Q: What does r²SCAN on r²SCAN+rVV10 geometries give for a Si atom (bonded to 2 F, and to 3 Ru of the surface) of intact adsorbed SiF2 on bare Ru(0001) slab (0.99 nm⁻² coverage)?
A: The initial-state Bader charge of Si (no core hole) is 1.94 e, the final-state Bader charge of Si, including the core-hole charge is 1.36 e and the core-hole-induced increase in the adsorbate's Bader electron count (overestimates CT) is 1.43.

Task: estimate the r²SCAN+rVV10 result for rutile TiO2 ((100) film strained 50% of the way to the lattice of SnO2, space group Pnn2) (remark: not checked against measurements).
Answer: strain energy with respect to the stress-free structure 72.9 meV per formula unit, ½(σ11 + σ22) in the film plane (positive when tensile) 9.3 GPa, in-plane strain imposed via the basal lattice parameter (positive = tensile) 1.78 % and in-plane strain εc imposed through lattice constant c (tensile > 0) 4.24 %